Simulation summary

When Si(nPr)(OMe)3 adsorbed on amorphous SiO2 with 4.1 Si-CH3 per nm² (molecular adsorbate, areal density 0.69 nm⁻²) is calculated with rev-vdW-DF2//r2SCAN+rVV10 (remark: not checked against measurements; one small patch, and a learned potential made the glass), the E_ads (negative for stable adsorption) is -0.69 eV.